DFT results

Pd2In in Pnma, (011) top surface, current in that plane and perpendicular to [100], single crystal with fully diffuse surfaces / r2SCAN + a Boltzmann size-effect model (remark: not checked against measurements; its bulk resistivity comes from a calculation that missed its lab check) / 295 K resistivity of a square nanowire, 5 nm × 5 nm cross-section 30.3 micro-ohm cm / 295 K resistivity of a square nanowire, 10 nm × 10 nm cross-section 18.8 micro-ohm cm / 295 K resistivity of a square nanowire, 20 nm × 20 nm cross-section 13.0 micro-ohm cm
intermetallic CaNiIn4 in Cmcm, #63, (100) surface orientation, in-plane transport direction orthogonal to [001], no grain boundaries, purely diffuse surface scattering / r2SCAN + a Boltzmann size-effect model (remark: not checked against measurements; its bulk resistivity comes from a calculation that missed its lab check) / 295 K resistivity of a square nanowire, 5 nm × 5 nm cross-section 55.9 micro-ohm cm / 295 K resistivity of a square nanowire, 10 nm × 10 nm cross-section 39.3 micro-ohm cm / 295 K resistivity of a square nanowire, 20 nm × 20 nm cross-section 30.4 micro-ohm cm
intermetallic Lu2Ni2In in Cmmm, #65, upper face (010), I parallel to the (010) plane and ⊥ [001], single grain, diffuse surfaces (p = 0), lattice parameters with a less than b / r2SCAN + a Boltzmann size-effect model (remark: not checked against measurements; its bulk resistivity comes from a calculation that missed its lab check) / 295 K resistivity of a square nanowire, 5 nm × 5 nm cross-section 19.3 micro-ohm cm / 295 K resistivity of a square nanowire, 10 nm × 10 nm cross-section 14.6 micro-ohm cm / 295 K resistivity of a square nanowire, 20 nm × 20 nm cross-section 12.3 micro-ohm cm
D1a WNi4, grain-boundary-free, perfectly rough surfaces (p = 0), orientationally averaged / PBEsol + a Boltzmann size-effect model (remark: not checked against measurements; its bulk resistivity comes from a calculation that missed its lab check) / 295 K resistivity of a square nanowire, 5 nm × 5 nm cross-section 53.2 micro-ohm cm / 295 K resistivity of a square nanowire, 10 nm × 10 nm cross-section 40.0 micro-ohm cm / 295 K resistivity of a square nanowire, 20 nm × 20 nm cross-section 33.5 micro-ohm cm / 295 K resistivity of a square nanowire, 50 nm × 50 nm cross-section 29.8 micro-ohm cm
MoB in I41/amd, (001) top surface, current in that plane and perpendicular to [100], single crystal with fully diffuse surfaces / r2SCAN + a Boltzmann size-effect model (remark: not checked against measurements; its bulk resistivity comes from a calculation that missed its lab check) / 295 K resistivity of a square nanowire, 5 nm × 5 nm cross-section 30.1 micro-ohm cm / 295 K resistivity of a square nanowire, 10 nm × 10 nm cross-section 20.9 micro-ohm cm / 295 K resistivity of a square nanowire, 20 nm × 20 nm cross-section 16.2 micro-ohm cm
intermetallic Pd3Be in Cmcm, #63, (010) surface orientation, in-plane transport direction orthogonal to [100], no grain boundaries, purely diffuse surface scattering / r2SCAN + a Boltzmann size-effect model (remark: not checked against measurements; its bulk resistivity comes from a calculation that missed its lab check) / 295 K resistivity of a square nanowire, 5 nm × 5 nm cross-section 37.5 micro-ohm cm / 295 K resistivity of a square nanowire, 10 nm × 10 nm cross-section 23.0 micro-ohm cm / 295 K resistivity of a square nanowire, 20 nm × 20 nm cross-section 15.4 micro-ohm cm
intermetallic LiRh3 in Imm2, #44, (101) surface orientation, in-plane transport direction orthogonal to [11-1], no grain boundaries, purely diffuse surface scattering / r2SCAN + a Boltzmann size-effect model (remark: not checked against measurements; its bulk resistivity comes from a calculation that missed its lab check) / 295 K resistivity of a square nanowire, 5 nm × 5 nm cross-section 29.8 micro-ohm cm / 295 K resistivity of a square nanowire, 10 nm × 10 nm cross-section 21.1 micro-ohm cm / 295 K resistivity of a square nanowire, 20 nm × 20 nm cross-section 16.9 micro-ohm cm
intermetallic Ni3Sn4 in C2/m, #12, grain-boundary-free, perfectly rough surfaces (p = 0), orientationally averaged / PBEsol + a Boltzmann size-effect model (remark: not checked against measurements; its bulk resistivity comes from a calculation that missed its lab check) / 295 K resistivity of a square nanowire, 5 nm × 5 nm cross-section 47.0 micro-ohm cm / 295 K resistivity of a square nanowire, 10 nm × 10 nm cross-section 30.4 micro-ohm cm / 295 K resistivity of a square nanowire, 20 nm × 20 nm cross-section 22.0 micro-ohm cm / 295 K resistivity of a square nanowire, 50 nm × 50 nm cross-section 17.1 micro-ohm cm
yttrium cobalt germanide YCoGe2 in Cmcm, #63, grain-boundary-free, perfectly rough surfaces (p = 0), orientationally averaged / r2SCAN+SOC + a Boltzmann size-effect model (remark: not checked against measurements; its bulk resistivity comes from a calculation that missed its lab check) / 295 K resistivity of a square nanowire, 5 nm × 5 nm cross-section 72.8 micro-ohm cm / 295 K resistivity of a square nanowire, 10 nm × 10 nm cross-section 51.0 micro-ohm cm / 295 K resistivity of a square nanowire, 20 nm × 20 nm cross-section 40.3 micro-ohm cm / 295 K resistivity of a square nanowire, 50 nm × 50 nm cross-section 34.3 micro-ohm cm
intermetallic Ca2Pt2Cd in Immm, #71, (001) surface orientation, in-plane transport direction orthogonal to [100], no grain boundaries, purely diffuse surface scattering / r2SCAN + a Boltzmann size-effect model (remark: not checked against measurements; its bulk resistivity comes from a calculation that missed its lab check) / 295 K resistivity of a square nanowire, 5 nm × 5 nm cross-section 30.4 micro-ohm cm / 295 K resistivity of a square nanowire, 10 nm × 10 nm cross-section 20.8 micro-ohm cm / 295 K resistivity of a square nanowire, 20 nm × 20 nm cross-section 15.7 micro-ohm cm